formula & theory & remark & energy of the segregated solute minus that at its most stable site in bulk Ru [eV] \\
\hline
Sc transport along the (11-21)/[1-100] symmetric tilt grain boundary in hexagonal close-packed Ru & RPBE & the same calculation in r2SCAN missed its lab check & -0.54 \\